crystal & system & functional & remark & result \\
\hline
bare W(110) & reaction MoO2(acac)2 → C10H13MoO6* + H* (by C-H scission; MoO2(acac)2 = bis(acetylacetonato)dioxomolybdenum) at a full inhibitor layer of aniline (bound by aniline → C6H6N* + ½ H2; 2.7 per nm²), less one molecule per cell,, 1.48 nm² cell & optB88-vdW//r2SCAN+rVV10 & not checked against measurements & transition-state energy (relative to the separated reactants) -3.50 eV; activation barrier (from the adsorbed state) 1.04 eV; shift of the transition-state energy by the inhibitor (inhibited less uninhibited surface, each at its best site) 1.69 eV; reaction energy (from the separated reactants to the adsorbed products) -4.27 eV \\
amorphous WO3 with 4.1 OH per nm² (a model of tungsten's native oxide) & reaction MoCl5 → MoCl4* + Cl* at a full inhibitor layer of acetic acid (bound by AcOH + OH* → C2H3O2* + H2O; 3.4 per nm²), less one molecule per cell,, 1.46 nm² cell & r2SCAN+rVV10 & not checked against measurements; a higher saddle may lie on the way; an unconfirmed saddle; one patch of a glass that a learned potential made & transition-state energy (relative to the separated reactants) -0.61 eV; activation barrier (from the adsorbed state) 0.48 eV; shift of the transition-state energy by the inhibitor (inhibited less uninhibited surface, each at its best site) 0.12 eV \\
hexagonal-phase La$_2$O$_3$(0001) hydroxylated to 10.0 OH groups/nm² & reaction [C6H6N]* + HfCl4 → Cl* + [C6H6N]HfCl3 at a full inhibitor layer of aniline (bound by aniline + OH* → C6H6N* + H2O; 3.3 per nm²), less one molecule per cell,, surface cell area 1.20 nm² & HSE06-D3(BJ)//r2SCAN+rVV10 & not checked against measurements; from a constrained structure, not a true saddle; the constraint may raise the top; the products lie above the transition state; the slab has a lower form; the surface has many forms, and lower ones may exist & transition-state energy (relative to the separated reactants) -1.45 eV \\
a-Si$_3$N$_4$ surface bearing 4.3 NH$_2$ groups and 4.3 NH groups per nm² & reaction N-H* + Ru(tmm)(CO)3 → N-Ru(CO)3(tmm·H)* (Ru(tmm)(CO)3 = tricarbonyl(trimethylenemethane)ruthenium) at a full inhibitor layer of 1,2-ethanedithiol (bound by ethanedithiol + NH2* → C2H5S2* + NH3; 3.4 per nm²), surface cell area 1.16 nm² & HSE06-D3(BJ)//r2SCAN+rVV10 & not checked against measurements; from a constrained structure, not a true saddle; its edge-sharing tetrahedra may be unusually reactive; one patch of a glass that a learned potential made; the reference layer relaxed to a lower form; the slab has a lower form; the true top may be higher & transition-state energy (relative to the separated reactants) 1.94 eV; shift of the transition-state energy by the inhibitor (inhibited less uninhibited surface, each at its best site) 1.59 eV \\